- TaNi5 [No. 12]: r2SCAN meta-GGA volume 11.5 Å³ per atom
- Ir4As4TeSe3 [R3]: DFT (PBEsol) volume 18.0 Å³ per atom
- RuIr3O8 [No. 71]: DFT (PBEsol) density of states within about 0.4 eV of the Fermi level 0.471 states/eV per atom
- SrRhCoO6 [No. 149], neutral rhodium interstitial, 27-atom supercell: r2SCAN meta-GGA largest shift of a host atom 0.335 Å
- Fe5Ni, (010) thin film, roughly 15 Å in thickness, a {110} face of the cubic parent, outermost iron substituted with ruthenium: DFT (PBEsol) (remark: doubtful) work function 4.84 eV
- Mg3Cd3STe5 [P3m1], Hg substituting for Cd (next to 3 S and 1 Te), 1 in 12: r2SCAN meta-GGA lattice constant a 4.527 Å, lattice constant c 22.17 Å, mean distance from the doped site to its 4 nearest neighbours 2.752 Å, change in volume per atom 0.126 %
- Sc3Ni2Ga [No. 123]: DFT (PBEsol) (remark: without LO-TO splitting) highest zone-center phonon 268 cm⁻¹
- Ca2OsInO6 [P21/c], neutral Ca-on-In antisite, 40-atom cell, from the pure elements: DFT (PBEsol) (remark: not the ground state) formation energy -3.03 eV
- NiAgCu2Al6 [P3m1], (11-20) surface, 4.1 Å film: HSE06 hybrid DFT work function 4.51 eV
- WMo3Se4Te4 [No. 25], neutral missing selenium atom (next to 3 Mo), pure-element reservoirs, 24-atom supercell: rVV10 formation energy 2.90 eV
- 2H-YCuO2 [No. 194]: HSE03 calculated widest gap near the Fermi level 3.736 eV, calculated gap between filled and empty levels 3.736 eV; vs experiment: YCuO2 (phase not stated): optical gap 3.5 eV
- HfZrTiS6 [No. 8], freestanding sheet, thickness of 2 layers: HSE06+D3 ionization energy 6.77 eV
- tin monosulfide [No. 38], aluminum incorporated on the tin sublattice (4-fold site), dopant: Al, 8.33%: r2SCAN meta-GGA density of states within about 0.4 eV of the Fermi level 0.165 states/eV per atom
- Sr3PdSn3Bi2 [P-62m], (10-10) surface, 21.2 Å film: r²SCAN+SOC density of states within about 0.2 eV of the Fermi level 0.366 states/eV per atom
- Mg3PtAl3Ge2 (10-10) [No. 189], 11.7 Å thick film: v2-sregTM calculated band gap 0.00 eV
- Zr2Fe8Si3Ge [No. 38]: rMS-RPBEl density of states within about 0.4 eV of the Fermi level 0.704 states/eV per atom, spin polarisation near the Fermi level -7.84 %, largest spin moment on one atom 1.245 μB